Simulation summary

Formula, Space group, System, Method, Remark, Magnetic moment [μ_B/atom], experiment
InCdTiCl6, P312, "(11-20) surface, 6.6 Å film", r²SCAN, -, 0.11, -
orthorhombic Fe-Zn compound FeZn2, Cmcm, "(001) face, 10.5 Å thick layer", WC, -, 0.78, -
Ba3HfTiMnO9, P3m1, -, HSE06, -, 0.20, -
hexagonal plutonium tribromide, P6_3/m, -, PBEsol, -, 1.25, -
tetragonal Co-Cu compound Co4Cu, I4/m, "(100) face, 8.2 Å thick layer", r2SCAN+rVV10, -, 1.50, -
monoclinic Fe-Pt-Pd-Ni compound Fe2Pt2PdNi, Cm, "(010) face, 7.6 Å thick layer", HSE12, -, 1.47, -
tetragonal HfZrCoSi2 (hafnium zirconium cobalt silicide), I-4m2, "(100) face, 5.7 Å thick layer", HSE06, -, 0.18, -
monoclinic potassium manganese trifluoride, P2_1/m, "(100) face, 8.8 Å thick layer", LDA+U, not the ground state, 1.00, -
NbVO4, Pmc21, -, LDA, -, 0.33, -
cubic Ta-Rh-Co-Zn compound TaRhCoZn, F-43m, "(110) face, 8.5 Å thick layer", PBEsol, -, 0.00, -
trigonal BaSrNiF6 (barium strontium nickel fluoride), P3m1, -, SCAN+rVV10, -, 0.22, -
orthorhombic U-Pt compound UPt, Cmcm, -, BEEF-vdW, doubtful: this method may have relaxed the cell to another structure than the given one, 0.62, saturation moment per atom 0.113 μB (CrB type)
orthorhombic Y-Mn-Sn compound Y3Mn4Sn4, Immm, -, r²SCAN, -, 1.44, -
Mn-Fe-Pt-Pd compound MnFe3PtPd, -, "(110) slab, thickness t ≈ 8 Å (ordered-cell indices)", r²SCAN, -, 2.31, -
NiPt, C2/m, -, r²SCAN, -, 0.62, "NiPt (disordered, Fm-3m): saturation moment per atom 0.25 μB (disordered, vibrating sample magnetometer)"
tetragonal Fe-Pt-Pd-Ni compound Fe6PtPdNi2, P4mm, "(110) face, 7.5 Å thick layer", r²SCAN, -, 2.04, -